First-principles data

HSE06 gives Cu2Ca (Imma, orthorhombic) (same cell size and shape as CaAu2) a lowest optical phonon at the zone centre (negative if imaginary) of -28.63 cm⁻¹. optPBE-vdW predicts that CdSiS3 (R-3, rhombohedral) has a lowest optical phonon at the zone centre (negative if imaginary) of 45.40 cm⁻¹.